DFT results

r²SCAN gives In2Ir (space group I4/mcm, No. 140) (remark: metallic, and in good metals electrons carry most of the heat) an electronic thermal conductivity by Wiedemann Franz at 300 K (PBEsol) of 42 W/(m K), a bulk over shear modulus of 2.14, a longitudinal sound speed of 3.58 km/s, a transverse sound speed of 1.92 km/s, a mean sound speed of 2.15 km/s, a Debye temperature of 235 K and a minimum lattice thermal conductivity of 0.56 W/(m K).

r²SCAN gives LiTl3Zr2S6 (space group C2/m) an electron mass (at 2° from a) of 1.1 m_e, an electron mass (along b) of 1.1 m_e and an electron mass (at 2° from the normal to the ab plane) of 2.1 m_e.

r2SCAN+rVV10 predicts that C11H17NO2 (space group P2_1, No. 4) has an elastic constant (C46) of -1.3 GPa.

r²SCAN gives Rb3Eu(PO4)2 (space group P-3m1) a formation energy of -2.66 eV/atom.